Simulation summary

Q: What does LAK on r2SCAN geometries give for an In atom (with a share of the trapped electrons; neighbours O at 2.11, 2.19, 2.34 and 2.43 Å; H at 2.22 Å; nearest metal Ga at 2.60 Å; 2.13 Å from the defect) at an O vacancy holding one H (charge -1; as H on metal; the missing O was bonded to 1 In, 1 Ga and 1 Zn; nearest metals Ga at 1.7 Å, In at 2.1 Å, Zn at 2.5 Å, Ga at 2.9 Å and Ga at 3.1 Å) in amorphous In-Ga-Zn-O (In:Ga:Zn = 1:2:1) (remark: such values missed their lab check, which had only other elements; a learned potential made the glass; it may ionize in a larger cell; metals trap two of the electrons, and in HSE06 such forms are almost never as stable as charge +1)?
A: The ¹¹⁵In quadrupolar coupling constant C_Q is -382 MHz and the asymmetry parameter of the nuclear quadrupole interaction is 0.32.

Q: What does HSE06 on r2SCAN geometries give for an In atom (bonded to 5 O; 3.33 Å from the defect) at interstitial H (charge -1; as H on metal; nearest metals In at 1.7 Å, In at 3.0 Å, Ga at 3.2 Å, In at 3.3 Å and Zn at 3.6 Å) in low-density amorphous structure of InGaZnO4 at 4.75 grams per cubic centimetre (remark: such values missed their lab check, which had only other elements; a learned potential made the glass; usually not the lowest form at this charge)?
A: The ¹¹⁵In quadrupolar coupling constant C_Q is 237 MHz.

Q: What does r²SCAN give for an In atom (bonded to 5 O; to 4 O without the defect; 3.90 Å from the defect) at an O vacancy holding one H (charge +1; as H on metal; the missing O was bonded to 4 In; nearest metals In at 2.0 Å, In at 2.1 Å, In at 2.2 Å, In at 2.8 Å and In at 3.7 Å) in amorphous In-Ga-Zn-O (In:Ga:Zn = 4:1:1) (remark: such values missed their lab check, which had only other elements; a learned potential made the glass)?
A: The ¹¹⁵In quadrupolar coupling constant C_Q is -311 MHz and the asymmetry parameter of the nuclear quadrupole interaction is 0.26.

Q: What does r²SCAN give for an In atom (bonded to 6 O; 3.25 Å from the defect) at an O vacancy (charge 0; the missing O was bonded to 1 In and 2 Ga; nearest metals Ga at 2.0 Å, In at 2.1 Å, Ga at 2.3 Å, In at 2.4 Å and In at 3.2 Å) in amorphous indium gallium oxide with an atomic In:Ga ratio of 2:1 (remark: such values missed their lab check, which had only other elements; a learned potential made the glass)?
A: The ¹¹⁵In quadrupolar coupling constant C_Q is 188 MHz and the asymmetry parameter of the nuclear quadrupole interaction is 0.42.